formula	system	theory	remark	outward translational energy of desorbed GaF3 (estimated, 14.89 eV recoil) [eV]
a-InGaZnO4, initially bare, with O swapped for 2 F at 3.4 nm⁻²	recoil ejection of GaF from the surface, kick along the outward normal to the group GaF as a whole with ligands that it shared with its neighbours, which has 2 Ga-O, 2 Ga-F and 1 F-Zn bonds to the surface and whose Ga lies 1.52 Å below the highest atom, 1.16 nm² cell at 0 K	r2SCAN molecular dynamics	not checked against measurements; a learned potential made the glass	0.06